Calculated properties

calcium cobalt nitride (Ca7Co8N8) (No. 115) / r2SCAN meta-GGA / bulk modulus B: 95 GPa
rubidium cerium gadolinium sulfide (Rb7Ce4GdS12) (No. 10) / r2SCANh / mean atomic volume: 30.0 Å³ per atom
Sc3SbSe2 (No. 15) / r2SCAN meta-GGA / mean atomic volume: 22.1 Å³ per atom
protactinium tantalum vanadium oxide (PaTa8V7O40) (No. 8) / r2SCANh / theoretical energy gap: 3.54 eV